Relaxed structures from a DFT study of these cases:
- an O vacancy with added NH near the interface of amorphous Al2O3 on amorphous InGaZnO4
- an O vacancy near the interface of amorphous Al2O3 on amorphous InGaZnO4

They can include metastable forms and reference structures, such as a clean host or a free molecule. Learned potentials proposed many of the starting structures, and made any amorphous part.

A periodic cell (Al52Ga20HIn20NO157Zn20, charge +3, net moment 1 μB), relaxed in r2SCAN:
271
Lattice="11 0 0 0 11 0 0 0 25.6374" pbc="T T T"
O 7.479 9.441 0.206
O 0.254 9.815 0.154
Ga 8.316 3.672 0.295
In 2.514 3.824 0.495
Zn 6.928 0.253 0.694
Zn 3.523 0.539 0.696
O 5.661 7.089 0.694
In 9.35 9.002 0.913
Ga 5.733 5.188 1.052
O 8.938 5.25 1.134
In 3.521 7.368 1.06
O 1.366 7.641 1.147
O 5.809 3.146 1.195
In 10.943 6.047 1.235
O 3.839 5.207 1.44
Zn 0.013 2.784 1.548
O 0.389 0.852 1.621
O 9.105 2.553 1.559
O 3.321 9.802 1.615
O 2.921 2.109 1.733
Zn 1.433 9.59 1.746
O 0.958 4.31 2.225
O 5.866 0.393 2.427
O 8.727 10.469 2.383
O 9.606 7.555 2.457
Ga 5.739 2.228 2.745
Ga 10.316 0.185 2.911
O 6.284 5.355 2.893
Zn 8.446 5.811 2.949
O 4.133 7.488 3.083
Zn 4.29 4.737 3.373
In 4.253 9.691 3.429
Ga 2.748 2.118 3.547
Zn 9.084 2.847 3.456
O 0.444 9.722 3.472
O 0.849 6.586 3.679
O 7.267 2.301 3.854
O 4.447 2.843 3.906
Ga 10.7 7.994 3.881
O 9.784 4.554 4.038
In 7.282 10.808 3.961
Ga 0.858 4.712 4.103
Zn 2.632 7.043 4.227
In 5.989 7.052 4.17
O 6.051 9.127 4.221
O 9.987 1.28 4.295
O 3.19 0.458 4.408
H 6.951 2.655 4.746
O 1.47 2.876 4.652
O 2.909 5.154 4.66
O 7.984 6.64 4.809
O 2.853 8.834 4.999
Zn 1.601 10.309 5.033
O 6.164 0.71 5.605
O 8.37 10.068 5.614
O 10.542 8.143 5.691
Ga 4.376 0.963 5.841
O 6.35 3.525 5.945
In 8.981 4.849 5.936
O 5.004 6.771 6.02
O 0.625 4.926 6.075
In 9.685 0.546 6.232
Zn 0.347 2.874 6.333
In 8.547 8.051 6.332
In 2.751 4.133 6.516
O 9.464 2.704 6.596
O 0.628 10.829 6.601
N 7.053 4.317 6.74
In 3.873 8.31 6.743
Zn 0.299 6.676 6.796
O 3.706 2.262 6.878
O 4.35 10.414 6.987
In 6.694 10.626 7.309
Zn 5.677 5.576 7.371
O 9.355 6.33 7.436
O 1.725 7.804 7.555
O 7.043 8.58 7.628
Ga 0.83 9.451 7.846
O 8.518 0.514 8.01
O 1.374 2.987 7.958
O 4.097 4.617 8.049
In 8.101 2.624 8.278
O 6.147 2.125 8.621
Ga 4.444 2.802 8.589
Zn 1.714 1.192 8.743
O 10.22 9.217 8.731
O 4.21 8.435 8.823
Ga 3.997 10.377 8.844
O 2.082 10.235 8.95
Zn 8.384 5.767 9.092
O 6.268 6.082 9.25
O 9.11 4.019 9.427
Zn 2.446 7.634 9.424
O 5.884 10.421 9.38
O 3.681 1.18 9.465
In 6.37 8.256 9.557
O 10.994 1.418 9.656
In 0.11 3.501 9.755
In 9.554 0.02 9.887
Zn 6.199 1.137 10.331
O 1.704 4.6 10.341
O 8.507 7.237 10.34
Ga 10.149 8.096 10.251
Ga 4.949 5.349 10.352
O 8.109 1.417 10.517
O 4.473 3.572 10.466
O 0.803 7.378 10.513
O 3.542 6.613 10.679
Ga 2.806 3.486 11.334
Zn 3.434 0.557 11.375
O 9.869 9.558 11.382
O 6.017 8.56 11.615
O 2.114 1.833 11.703
In 8.897 2.629 11.938
In 1.646 6.076 11.93
O 3.543 9.733 11.95
O 10.748 3.527 11.994
Ga 4.531 7.549 11.986
O 5.635 5.968 12.064
Zn 7.728 6.402 12.067
O 5.34 1.092 12.151
O 8.129 4.557 12.447
Zn 5.479 10.162 12.542
O 2.868 4.574 12.784
O 10.09 1.002 12.92
Ga 0.888 1.403 13.025
Ga 9.912 9.125 13.154
O 3.283 7.452 13.323
O 8.448 7.843 13.263
Ga 2.348 9.224 13.305
Zn 4.539 4.991 13.485
O 0.614 8.329 13.485
O 0.343 5.707 13.577
Ga 5.921 2.011 13.654
Al 10.874 4.032 13.709
O 7.777 2.159 13.785
O 1.601 10.888 13.839
O 5.9 3.796 14.025
Al 7.739 4.12 14.107
O 6.447 10.15 14.209
O 0.959 2.753 14.262
Ga 7.248 8.51 14.441
Al 0.524 7.011 14.725
O 9.453 9.89 14.748
O 9.448 3.869 14.813
In 9.304 1.03 14.903
O 7.453 5.653 15.053
O 3.144 9.275 15.057
O 5.298 1.45 15.334
O 4.166 5.773 15.333
Al 3.666 7.562 15.306
O 5.733 7.654 15.31
O 1.991 6.774 15.604
Al 1.992 10.517 15.603
O 3.086 3.453 15.796
O 10.174 7.268 15.817
Al 6.18 10.979 15.77
Al 5.837 5.759 15.903
Al 1.394 2.591 16.033
Al 2.484 5.09 16.079
O 2.274 1.08 16.245
Al 8.597 6.481 16.182
O 8.047 8.3 16.247
O 7.827 0.298 16.301
Al 9.866 9.023 16.308
O 0.548 9.707 16.316
O 10.562 1.898 16.39
Al 4.599 2.798 16.385
O 0.71 4.303 16.385
Al 9.877 3.591 16.657
O 5.756 4.138 16.77
O 5.506 9.792 16.858
Al 6.404 8.222 17.043
O 8.063 2.775 17.212
O 8.907 5.092 17.215
O 3.958 7.721 17.3
O 6.707 6.419 17.401
Al 7.279 4.258 17.665
O 2.743 10.244 17.654
Al 7.901 1.161 17.84
O 2.61 5.268 17.84
O 4.333 1.962 17.898
Al 4.164 9.364 17.899
Al 1.041 9.629 18.025
Al 2.671 1.113 18.113
O 1.543 2.547 18.088
O 10.092 9.097 18.319
Al 2.751 6.91 18.365
O 10.291 3.472 18.508
Al 1.154 4.327 18.468
O 1.365 7.988 18.517
O 6.48 0.535 18.669
Al 10.911 1.795 18.732
O 9.341 0.815 18.771
O 0.114 5.746 18.798
O 6.76 8.497 18.764
O 0.833 0.169 18.852
Al 9.477 5.02 19.197
Al 7.215 6.766 19.205
Al 10.709 7.413 19.208
O 8.957 6.835 19.28
O 7.455 4.743 19.351
Al 5.12 1.526 19.473
Al 9.479 10.271 19.61
O 4.551 9.349 19.655
O 3.362 0.896 19.85
Al 6.381 9.975 19.832
O 3.449 6.763 19.965
O 1.849 4.254 20.274
O 5.939 6.384 20.38
O 0.446 1.867 20.498
O 5.979 2.802 20.458
O 8.009 10.165 20.516
Al 0.967 0.144 20.731
Al 6.128 4.61 20.809
Al 4.839 7.764 20.774
O 2.104 9.741 20.839
O 5.566 0.357 20.891
O 9.772 4.691 20.916
O 0.13 7.447 20.93
Al 3.769 10.502 20.947
Al 2.93 5.452 21.031
O 10.465 10.245 21.032
Al 1.311 3.019 21.433
O 6.196 8.784 21.475
O 4.351 4.556 21.642
Al 1.68 8.135 21.747
Al 6.575 1.654 21.835
Al 0.058 5.758 21.783
O 3.607 8.194 22.035
O 1.817 6.253 22.146
Al 7.595 9.606 22.149
O 8.25 2.313 22.239
O 7.183 4.827 22.302
Al 8.873 4.168 22.369
O 0.984 0.373 22.55
O 2.672 2.424 22.484
O 0.447 3.974 22.614
Al 10.601 10.147 22.846
O 3.871 10.915 22.756
Al 4.113 3.351 22.931
O 6.973 0.075 23.035
O 9.049 9.019 22.992
O 5.59 2.393 23.144
O 9.766 5.892 23.052
O 0.756 8.763 23.245
Al 2.457 0.817 23.294
Al 4.114 7.828 23.65
Al 6.575 5.697 23.722
O 5.015 6.369 23.669
Al 9.249 7.392 23.747
Al 8.681 1.666 23.849
Al 5.331 10.765 23.767
O 9.97 0.466 24.156
O 9.315 3.498 24.196
O 7.56 7.107 24.226
Al 0.098 3.903 24.302
O 5.298 9.057 24.274
O 4.026 3.429 24.713
O 2.793 7.92 24.781
O 2.16 0.47 24.957
Al 5.696 2.585 25.034
Al 1.008 8.274 24.977
O 6.693 4.534 25.103
O 7.491 1.913 25.173
O 10.254 7.549 25.204
Al 6.493 8.147 25.213
O 5.177 0.76 25.254
O 0.613 2.514 25.268
O 0.972 5.091 25.257
Al 0.429 0.661 25.406

A periodic cell (Al52Ga20HIn20NO157Zn20, charge +2), relaxed in r2SCAN:
271
Lattice="11 0 0 0 11 0 0 0 25.6374" pbc="T T T"
O 0.251 9.821 0.137
O 7.505 9.434 0.209
Ga 8.294 3.712 0.281
In 2.527 3.889 0.496
Zn 6.894 0.228 0.678
Zn 3.508 0.59 0.699
O 5.724 7.082 0.747
In 9.371 9.013 0.947
In 3.538 7.395 1.049
O 8.901 5.313 1.081
In 10.924 6.058 1.142
O 1.365 7.649 1.131
O 5.75 3.155 1.222
Ga 5.635 5.166 1.16
O 3.785 5.311 1.309
O 9.117 2.621 1.528
Zn 0.025 2.779 1.518
O 0.371 0.85 1.602
O 3.318 9.842 1.598
O 2.888 2.16 1.726
Zn 1.444 9.601 1.727
O 0.888 4.36 2.18
O 5.822 0.343 2.385
O 8.766 10.454 2.427
O 9.716 7.53 2.458
Ga 5.825 2.177 2.736
Ga 10.354 0.176 2.939
Zn 8.46 5.847 2.904
O 6.325 5.35 2.982
O 4.211 7.579 3.057
Zn 9.048 2.81 3.447
In 4.256 9.762 3.415
Ga 2.782 2.179 3.534
O 0.497 9.717 3.471
O 7.321 2.145 3.824
O 0.998 6.558 3.762
Ga 10.824 7.97 3.877
O 4.53 2.658 3.982
O 9.75 4.568 4.016
Ga 0.715 4.713 4.047
In 7.295 10.933 3.997
In 6.053 7.199 4.109
Zn 2.823 6.908 4.216
O 10.143 1.334 4.297
Zn 4.999 4.523 4.292
O 6.058 9.256 4.266
O 3.146 0.498 4.434
O 1.538 3.033 4.595
O 8.043 6.74 4.753
O 3.403 5.248 5.021
O 2.868 8.806 4.967
Zn 1.632 10.298 5.059
H 6.749 2.941 5.181
O 8.418 10.142 5.61
O 6.179 0.792 5.722
O 6.245 3.652 5.69
O 10.57 8.161 5.677
Ga 4.379 1.06 5.83
In 8.901 4.944 5.877
O 0.697 4.974 6.046
O 5.318 6.989 6.09
In 9.715 0.622 6.232
Zn 0.375 2.936 6.251
In 8.571 8.133 6.32
O 9.503 2.79 6.513
O 0.653 10.86 6.628
In 2.721 4.233 6.696
N 7.086 4.284 6.738
In 3.907 8.345 6.696
Zn 0.304 6.696 6.779
O 3.754 2.377 6.906
O 4.292 10.472 6.979
Zn 5.773 5.62 7.344
O 9.353 6.345 7.413
In 6.692 10.703 7.386
O 1.731 7.813 7.541
O 7.21 8.715 7.739
Ga 0.821 9.445 7.832
O 1.339 2.988 7.936
O 8.529 0.646 8.009
In 7.985 2.75 8.075
O 4.195 4.688 8.208
Zn 1.684 1.165 8.737
O 6.135 2.079 8.693
Ga 4.446 2.772 8.655
O 10.206 9.226 8.714
O 4.233 8.429 8.781
Ga 3.973 10.372 8.831
O 2.066 10.165 9.001
Zn 8.404 5.759 9.088
O 6.3 6.105 9.229
O 3.605 1.171 9.447
O 9.045 3.963 9.414
Zn 2.436 7.745 9.427
O 5.829 10.421 9.419
In 6.364 8.259 9.557
O 0.008 1.396 9.684
In 0.054 3.476 9.734
In 9.533 0.022 9.857
Ga 4.838 5.328 10.155
Ga 10.138 8.103 10.239
O 1.669 4.561 10.319
Zn 6.214 1.109 10.385
O 8.527 7.205 10.353
O 4.436 3.535 10.506
O 0.79 7.379 10.487
O 3.496 6.617 10.637
O 8.081 1.214 10.716
Ga 2.766 3.468 11.348
Zn 3.41 0.548 11.36
O 9.879 9.555 11.375
O 6.002 8.526 11.623
O 2.098 1.817 11.732
In 8.878 2.592 11.939
In 1.613 6.062 11.883
O 3.519 9.729 11.929
O 10.719 3.512 11.98
O 5.605 5.903 11.965
Zn 7.685 6.358 12.032
Ga 4.535 7.473 11.956
O 5.297 1.069 12.176
O 8.116 4.522 12.45
Zn 5.445 10.13 12.537
O 2.827 4.583 12.78
O 10.091 0.996 12.958
Ga 0.883 1.381 13.048
Ga 9.896 9.098 13.136
O 8.434 7.806 13.25
O 3.3 7.444 13.309
Ga 2.349 9.207 13.291
Zn 4.542 4.962 13.411
O 0.611 8.315 13.471
O 0.319 5.694 13.55
Ga 5.905 1.99 13.659
Al 10.854 4.018 13.691
O 7.76 2.145 13.816
O 1.598 10.866 13.847
O 5.878 3.777 14.027
Al 7.725 4.089 14.108
O 6.433 10.127 14.202
O 0.946 2.753 14.265
Ga 7.237 8.487 14.423
Al 0.52 6.992 14.699
O 9.435 9.857 14.737
O 9.442 3.864 14.815
In 9.292 1.003 14.911
O 7.437 5.624 15.049
O 3.138 9.252 15.051
O 5.287 1.425 15.342
O 4.157 5.744 15.304
Al 3.664 7.536 15.271
O 5.724 7.628 15.298
O 1.986 6.753 15.58
Al 1.987 10.491 15.602
O 3.074 3.429 15.796
O 10.172 7.244 15.799
Al 6.173 10.953 15.763
Al 5.818 5.728 15.888
Al 1.381 2.577 16.032
Al 2.485 5.073 16.059
O 2.253 1.059 16.244
Al 8.598 6.455 16.153
O 8.038 8.263 16.239
O 7.819 0.272 16.304
Al 9.856 8.995 16.293
O 0.535 9.687 16.309
O 10.55 1.884 16.398
Al 4.585 2.774 16.383
O 0.7 4.29 16.392
Al 9.865 3.58 16.652
O 5.738 4.113 16.767
O 5.5 9.767 16.85
Al 6.39 8.19 17.032
O 8.046 2.763 17.21
O 8.893 5.08 17.21
O 3.952 7.699 17.289
O 6.676 6.388 17.399
O 2.733 10.22 17.642
Al 7.262 4.25 17.66
Al 7.886 1.147 17.837
O 2.603 5.256 17.823
O 4.314 1.942 17.898
Al 4.155 9.342 17.887
Al 1.028 9.61 18.017
Al 2.652 1.091 18.11
O 1.532 2.534 18.082
O 10.083 9.08 18.314
Al 1.143 4.316 18.448
Al 2.745 6.894 18.353
O 10.275 3.459 18.504
O 1.355 7.968 18.505
O 6.465 0.52 18.662
Al 10.897 1.782 18.715
O 0.827 0.156 18.837
O 9.328 0.798 18.763
O 0.101 5.731 18.792
O 6.748 8.477 18.753
Al 9.463 5.005 19.193
Al 7.201 6.747 19.197
Al 10.696 7.397 19.201
O 7.443 4.728 19.348
O 8.944 6.821 19.274
Al 5.103 1.51 19.47
O 4.539 9.333 19.643
Al 9.465 10.255 19.604
O 3.344 0.875 19.847
Al 6.367 9.957 19.823
O 3.438 6.75 19.956
O 1.844 4.243 20.256
O 5.926 6.369 20.374
O 0.435 1.854 20.482
O 5.962 2.789 20.452
O 7.995 10.15 20.507
Al 0.96 0.132 20.721
Al 6.112 4.598 20.816
Al 4.828 7.748 20.767
O 2.091 9.723 20.826
O 5.552 0.341 20.882
O 9.75 4.683 20.913
O 0.117 7.437 20.92
Al 3.758 10.481 20.945
Al 2.917 5.44 21.023
O 10.455 10.238 21.021
Al 1.304 3.006 21.413
O 6.184 8.771 21.462
O 4.337 4.548 21.639
Al 1.667 8.125 21.742
Al 6.561 1.641 21.834
Al 0.043 5.749 21.778
O 3.603 8.189 22.028
O 1.804 6.246 22.133
Al 7.577 9.597 22.145
O 8.233 2.305 22.234
O 7.159 4.822 22.313
Al 8.849 4.167 22.369
O 0.978 0.363 22.536
O 2.664 2.408 22.459
O 0.44 3.965 22.588
Al 10.585 10.146 22.837
O 3.861 10.899 22.753
Al 4.099 3.334 22.924
O 6.954 0.065 23.024
O 9.755 5.893 23.043
O 9.035 9.012 22.977
O 5.582 2.388 23.134
O 0.743 8.761 23.231
Al 2.448 0.811 23.288
Al 4.118 7.841 23.648
O 5 6.373 23.676
Al 9.236 7.391 23.742
Al 6.55 5.68 23.752
Al 5.319 10.762 23.774
Al 8.665 1.67 23.854
O 9.954 0.463 24.136
O 9.298 3.503 24.175
O 7.552 7.092 24.221
Al 0.09 3.881 24.276
O 5.318 9.052 24.283
O 4.002 3.4 24.697
O 2.796 7.971 24.768
O 2.153 0.468 24.948
Al 5.687 2.61 25.039
Al 1.012 8.295 24.968
O 6.65 4.505 25.119
O 5.163 0.771 25.245
O 7.475 1.911 25.177
O 0.593 2.498 25.235
O 0.96 5.086 25.201
O 10.249 7.566 25.189
Al 6.511 8.131 25.235
Al 0.419 0.661 25.393

A periodic cell (Al52Ga20HIn20NO157Zn20, charge +3, net moment 1 μB), relaxed in r2SCAN:
271
Lattice="11 0 0 0 11 0 0 0 25.6374" pbc="T T T"
O 7.492 9.408 0.219
O 0.236 9.807 0.153
Ga 8.281 3.691 0.278
In 2.522 3.855 0.495
Zn 6.896 0.213 0.624
Zn 3.498 0.549 0.685
O 5.719 7.07 0.778
In 9.357 8.972 0.941
In 3.521 7.358 1.048
O 8.899 5.264 1.129
O 1.346 7.625 1.144
O 5.74 3.13 1.208
Ga 5.624 5.152 1.167
In 10.91 6.033 1.151
O 3.773 5.281 1.303
O 9.091 2.567 1.522
Zn -0.001 2.772 1.499
O 0.39 0.851 1.615
O 3.308 9.82 1.603
Zn 1.437 9.572 1.726
O 2.976 2.142 1.762
O 0.876 4.325 2.198
O 5.831 0.29 2.372
O 8.769 10.427 2.414
O 9.691 7.503 2.48
Ga 5.663 2.106 2.663
Ga 10.354 0.16 2.925
Zn 8.442 5.807 2.949
O 6.298 5.298 2.996
O 4.18 7.538 3.062
Zn 9.084 2.819 3.413
In 4.213 9.703 3.429
O 0.486 9.704 3.47
Ga 2.745 2.148 3.561
O 7.284 2.142 3.714
O 0.99 6.525 3.788
Ga 10.826 7.948 3.873
In 7.288 10.799 3.933
O 4.532 2.59 4.049
O 9.732 4.531 4.055
Ga 0.707 4.68 4.062
In 6.022 7.132 4.107
Zn 2.823 6.855 4.239
O 10.044 1.302 4.286
O 6.017 9.191 4.288
O 3.141 0.47 4.441
Zn 5.032 4.457 4.4
H 7.008 2.379 4.628
O 1.474 2.969 4.606
O 8 6.634 4.813
O 3.345 5.142 4.976
O 2.844 8.779 4.976
Zn 1.623 10.28 5.053
O 6.24 0.814 5.632
O 6.545 3.82 5.613
O 8.386 10.085 5.59
O 10.557 8.145 5.669
Ga 4.431 1.11 5.773
In 9 4.875 5.974
O 0.631 4.944 6.068
O 5.199 6.938 6.056
In 9.691 0.565 6.211
Zn 0.374 2.877 6.297
In 8.557 8.075 6.305
O 9.473 2.769 6.548
O 0.63 10.851 6.6
In 2.702 4.237 6.723
In 3.908 8.385 6.702
N 7.002 4.359 6.761
Zn 0.325 6.709 6.776
O 3.842 2.428 6.876
O 4.374 10.51 6.949
In 6.703 10.659 7.299
Zn 5.691 5.679 7.391
O 9.36 6.352 7.431
O 1.733 7.83 7.553
O 7.147 8.655 7.681
Ga 0.833 9.47 7.84
O 1.375 2.991 7.948
O 8.537 0.569 7.984
In 8.102 2.665 8.233
O 4.149 4.721 8.232
O 6.173 2.182 8.67
Ga 4.466 2.824 8.654
O 10.23 9.242 8.733
Zn 1.711 1.195 8.78
O 4.239 8.478 8.782
Ga 4.018 10.42 8.806
O 2.101 10.233 8.947
Zn 8.393 5.803 9.105
O 6.3 6.125 9.249
O 3.662 1.206 9.447
O 9.118 4.047 9.384
Zn 2.456 7.73 9.423
O 5.888 10.465 9.373
O 10.992 1.436 9.641
In 6.385 8.294 9.561
In 0.091 3.513 9.787
In 9.554 0.031 9.869
Ga 4.871 5.353 10.224
O 1.704 4.6 10.337
Ga 10.157 8.119 10.257
Zn 6.228 1.15 10.356
O 8.524 7.254 10.357
O 8.129 1.415 10.524
O 4.465 3.559 10.525
O 0.812 7.408 10.506
O 3.522 6.646 10.645
Zn 3.435 0.575 11.367
Ga 2.79 3.492 11.365
O 9.871 9.582 11.382
O 6.003 8.571 11.611
O 2.096 1.833 11.702
In 1.646 6.103 11.921
O 3.526 9.756 11.94
In 8.888 2.614 11.965
O 10.734 3.528 11.991
O 5.617 5.949 11.999
Ga 4.54 7.522 11.966
Zn 7.699 6.391 12.053
O 5.335 1.092 12.152
O 8.122 4.549 12.445
Zn 5.444 10.156 12.557
O 2.844 4.597 12.799
O 10.084 1.005 12.935
Ga 0.883 1.396 13.037
Ga 9.897 9.12 13.149
O 3.28 7.458 13.297
O 8.431 7.84 13.252
Ga 2.342 9.227 13.294
Zn 4.55 4.995 13.439
O 0.604 8.331 13.476
O 0.327 5.714 13.56
Ga 5.908 2.012 13.657
Al 10.868 4.038 13.707
O 7.764 2.154 13.798
O 1.592 10.884 13.843
O 5.891 3.798 14.022
Al 7.73 4.12 14.107
O 6.434 10.149 14.208
O 0.953 2.758 14.259
Ga 7.24 8.51 14.437
Al 0.511 7.011 14.715
O 9.435 9.881 14.744
O 9.441 3.87 14.809
In 9.291 1.019 14.912
O 7.441 5.652 15.048
O 3.137 9.269 15.046
O 5.284 1.447 15.333
O 4.157 5.767 15.311
Al 3.66 7.556 15.291
O 5.722 7.651 15.302
O 1.983 6.771 15.586
Al 1.986 10.506 15.606
O 3.074 3.448 15.792
O 10.161 7.262 15.81
Al 6.165 10.975 15.77
Al 5.822 5.751 15.894
Al 1.384 2.588 16.031
Al 2.478 5.088 16.063
O 2.26 1.075 16.24
Al 8.584 6.477 16.18
O 8.034 8.294 16.245
O 7.813 0.29 16.303
Al 9.852 9.015 16.304
O 0.535 9.698 16.308
O 10.551 1.895 16.389
Al 4.584 2.794 16.383
O 0.696 4.301 16.379
Al 9.865 3.589 16.653
O 5.741 4.133 16.765
O 5.492 9.787 16.855
Al 6.388 8.215 17.039
O 8.047 2.769 17.209
O 8.891 5.085 17.211
O 3.947 7.713 17.293
O 6.691 6.412 17.394
O 2.728 10.234 17.638
Al 7.263 4.253 17.663
Al 7.885 1.156 17.84
O 2.597 5.265 17.825
O 4.317 1.956 17.894
Al 4.15 9.356 17.894
Al 1.025 9.62 18.018
Al 2.654 1.105 18.107
O 1.529 2.543 18.08
O 10.078 9.091 18.312
Al 2.739 6.904 18.357
O 10.277 3.467 18.502
Al 1.142 4.324 18.456
O 1.351 7.98 18.51
O 6.464 0.53 18.666
Al 10.896 1.788 18.721
O 0.824 0.162 18.842
O 9.326 0.806 18.765
O 0.099 5.739 18.793
O 6.741 8.489 18.761
Al 9.461 5.014 19.191
Al 7.198 6.758 19.202
Al 10.694 7.406 19.202
O 7.438 4.74 19.348
O 8.942 6.83 19.27
Al 5.102 1.522 19.468
O 4.533 9.342 19.65
Al 9.459 10.261 19.604
O 3.346 0.887 19.841
Al 6.362 9.968 19.828
O 3.433 6.756 19.959
O 1.84 4.247 20.26
O 5.924 6.379 20.381
O 0.429 1.855 20.486
O 5.96 2.8 20.453
O 7.991 10.157 20.512
Al 0.951 0.133 20.725
Al 6.109 4.607 20.817
Al 4.821 7.756 20.771
O 2.091 9.73 20.836
O 5.548 0.352 20.887
O 9.745 4.688 20.91
O 0.114 7.44 20.924
Al 3.753 10.496 20.941
Al 2.912 5.446 21.026
O 10.448 10.234 21.023
Al 1.298 3.008 21.414
O 6.173 8.781 21.473
O 4.333 4.556 21.646
Al 1.664 8.124 21.745
Al 6.558 1.648 21.829
Al 0.037 5.75 21.776
O 3.594 8.174 22.038
O 1.795 6.242 22.139
Al 7.574 9.597 22.146
O 8.232 2.305 22.233
O 7.155 4.82 22.319
Al 8.848 4.167 22.366
O 0.964 0.362 22.544
O 2.656 2.403 22.457
O 0.427 3.958 22.591
Al 10.579 10.137 22.837
O 3.854 10.897 22.752
Al 4.091 3.331 22.917
O 6.955 0.065 23.033
O 9.749 5.883 23.046
O 9.028 9.004 22.983
O 5.577 2.39 23.13
O 0.735 8.755 23.239
Al 2.439 0.806 23.287
O 4.996 6.369 23.719
Al 9.225 7.38 23.74
Al 4.104 7.831 23.657
Al 8.657 1.658 23.846
Al 6.544 5.668 23.76
Al 5.313 10.747 23.763
O 9.947 0.453 24.147
O 9.294 3.492 24.189
O 7.548 7.076 24.236
Al 0.085 3.871 24.277
O 5.303 9.043 24.294
O 3.989 3.38 24.692
O 2.782 7.957 24.781
O 2.143 0.455 24.95
Al 5.675 2.598 25.021
Al 0.998 8.278 24.971
O 6.643 4.494 25.131
O 5.155 0.757 25.239
O 7.464 1.9 25.169
O 0.598 2.487 25.242
O 0.951 5.067 25.218
O 10.239 7.542 25.194
Al 6.49 8.108 25.241
Al 0.41 0.644 25.394
